{"compound": "amorphous SiO2 slab terminated with OH at an areal density of 4.1 nm⁻²", "system": "etch step (*O)2SiF2 + CF2(g) → (*O)SiF2-CF2-*O (CF2 inserting into the Si-O back bond; once the site has reacted with 1 HF), initial bonds (Å) of one Si at the site: F 1.57, F 1.58, O 1.59, O 1.61, bond broken: 1.61 Å, cell area: 1.45 nm²", "method": "r²SCAN+rVV10", "remark": "this method missed its lab check on barriers; one patch of a glass that a learned potential made; one site of one small amorphous model; the surface is metastable, as it has a lower form", "activation barrier (from the adsorbed state) [eV]": 0.59, "transition-state energy (relative to the separated reactants) [eV]": 0.21, "reverse barrier [eV]": 1.20}